First-principles data

BaBr2Cl (C2/m, monoclinic) by HSE06 → calculated Eg (direct) 3.30 eV
RbNaAl2Se4 (I422, tetragonal) by r²SCAN+rVV10 → calculated Eg (direct) 3.12 eV
SrOsH8 (Ccce, orthorhombic) by HSE06 → calculated Eg (direct) 4.85 eV
Li8CuN3 (P6/mmm, hexagonal) by HSE06 → calculated Eg (direct) 1.82 eV